Computed values

compound & space group & case & method & remark & result \\
\hline
Zn$_{2}$RhLa$_{6}$ & P$\bar{6}$2m & neutral vacancy on the Zn sublattice (V$_{\mathrm{Zn}}$), vs. pure elements, 27 atoms/cell & MACE-MPA-0 (machine-learned potential) & - & formation energy 1.12 eV \\
BaAg2GeSe4 & I222 & Ga substituting for Ge, 1 in 4 & BEEF-vdW & doubtful: it includes the strain energy of another functional's geometry & ΔE$_{sub}$ -0.54 eV \\